{"formula": "Ba2YAg5S6", "sg": "C2/m", "case": "(31-1) facet, S-terminated, with Ag beneath", "xc": "r²SCAN", "average surface stress (fxx + fyy)/2 (positive in tension) [N/m]": 0.3}
{"formula": "AgCu2NbSe4", "sg": "P-42m", "case": "Nb on the Cu site", "xc": "r2SCAN+rVV10 with HSE06 band edges", "ZPL of the conduction-band-to-defect transition (initial charge state +1) [eV]": 1.12, "lattice relaxation energy for electron capture by the +1 charge state [eV]": 0.03, "emission peak energy for radiative electron capture in charge state +1 [eV]": 1.09, "luminescence band width at 300 K for capture of an electron by the defect with charge +1 [eV]": 0.10}
{"formula": "Rb4P21I", "sg": "Cmcm", "case": "(001) facet, terminated by half a layer of Rb, with 2 P beneath, from the bulk band edges", "xc": "r2SCAN+rVV10", "electron affinity [eV]": 3.14}
{"formula": "InAlVF6", "sg": "P312", "case": "(11-20) facet, F-terminated, with F beneath, from the bulk band edges", "xc": "HSE06", "VBM depth below vacuum [eV]": 5.06}
{"formula": "monoclinic ZrO2", "sg": "P2_1/c", "case": "substitutional Y impurity at the Zr site neighboring a substitutional Ti impurity at the Zr site", "xc": "HSE06", "remark": "the host may rearrange around Ti_Zr–Y_Zr(+1); the host may rearrange around Ti_Zr(+2); the host may rearrange around Y_Zr(+1)", "E_bind (Fermi level at the host's own trapped hole's level, > 0 is attractive) [eV]": 0.17}
{"formula": "Sr4SbAsO", "sg": "I4mm", "case": "As on the O site", "xc": "HSE06", "trap level Et − Ev (0/-1) [eV]": 1.63, "trap depth Ec − Et (0/-1) [eV]": 0.11}
{"formula": "NiRuF6", "sg": "R-3", "case": "(01-12) facet, terminated by half a layer of F, with 2 F, NiRu, 2 F, 2 F and 2 F beneath", "xc": "r2SCAN+U", "calculated band gap at the surface [eV]": 0.29}
{"formula": "Cd3SeS2", "sg": "Fdd2", "case": "interstitial S", "xc": "r2SCAN+rVV10 with HSE06 band edges", "luminescence band width at 300 K for capture of an electron by the defect with charge +1 [eV]": 0.35}
{"formula": "Pd5AgP", "sg": "P4/mmm", "case": "(001) surface, ending in PdAg over 2 Pd", "xc": "r²SCAN", "WF [eV]": 4.64}
{"formula": "Sr2Ca3Sb4", "sg": "P2_1/c", "case": "(010) facet, Sr-terminated, with Ca beneath, from the bulk band edges", "xc": "HSE06", "VBM depth below vacuum [eV]": 2.89}
{"formula": "Zr(SeO3)2", "sg": "P21/c", "case": "(010) surface, ending in O over O", "xc": "r²SCAN", "average surface stress (fxx + fyy)/2 (positive in tension) [N/m]": -0.1}
{"formula": "CsI4", "sg": "P21/c", "case": "(100) surface, ending in half a plane of I over half a plane of I and I, from the bulk band edges", "xc": "HSE06", "VBM depth below vacuum [eV]": 6.47}
{"formula": "Ca5Al2Bi6", "sg": "Pbam", "case": "(100) facet, Bi-terminated, with Ca (out of CaBi2), Al, Ca, Bi, Ca, Bi, 2 Bi (out of CaBi2) and Ca beneath", "xc": "r2SCAN+rVV10", "surface energy per unit area [J m⁻²]": 0.67}
{"formula": "CaAl2Te4", "sg": "P4/nbm", "case": "substitutional F impurity at the Te site", "xc": "r2SCAN+rVV10 with HSE06 band edges", "zero-phonon transition energy for hole capture by the q = 0 defect [eV]": 1.64, "Franck–Condon relaxation energy on hole trapping by the 0 charge state [eV]": 0.98, "mean phonon energy ħω for hole capture at q = 0 [meV]": 18, "HR factor S, lower limit (h⁺ capture, charge state 0)": 55.7, "classical activation barrier to radiationless hole capture at a centre of charge 0 [eV]": 0.11, "emission maximum assuming radiative hole capture by a center of charge 0 [eV]": 0.66}
{"formula": "Na3OCl", "sg": "Pm-3m", "case": "Cl vacancy, in the growth that favours it most", "xc": "r2SCAN with HSE06 band edges", "formation energy at the VBM for charge state +1 [eV]": -2.31, "formation energy at the VBM for charge state 0 [eV]": 0.52, "formation energy at the VBM for charge state -1 [eV]": 3.98}
{"formula": "Bi5Ti2O12", "sg": "C2/m", "xc": "r²SCAN", "V/N [Å³ per atom]": 14.1}